Computed values

| compound | case | functional | remark | result |
|---|---|---|---|---|
| low quartz (silicon dioxide) | nitrogen-fluorine pair (N_O–F_i), charge -1, spin 1/2, about C1 symmetry, nucleus: N with 2 Si at 1.69 to 1.73 Å, part of the defect and with the most spin | r2SCAN on HSE06 geometries | - | CQ(¹⁴N) 5.02 MHz; net spin within the atom's Voronoi cell 0.837 electrons |
| InGaZnO4 with an amorphous structure | Ga atom (neighbours O at 1.78, 1.85 and 1.87 Å; nearest metal Zn at 2.81 Å; 1.7 Å from the defect) with the most spin in its sphere at an O vacancy (charge +1; the missing O was bonded to 2 In, 1 Ga and 1 Zn; nearest metals Ga at 1.7 Å, In at 2.4 Å, Zn at 2.6 Å, In at 2.8 Å and Zn at 3.2 Å) | r2SCAN | not checked against measurements; a learned potential made the glass; this method's Ga and In couplings were 30 to 70% too small in two measured radicals; the isotropic part lacks core polarization; this form is never the stable one in HSE06 | ⁶⁹Ga isotropic HFC constant 1581 MHz; gallium-69 principal hyperfine value of least magnitude 1519 MHz; intermediate-magnitude principal value of the ⁶⁹Ga hyperfine tensor 1520 MHz; largest-magnitude principal value of the ⁶⁹Ga hyperfine tensor 1704 MHz |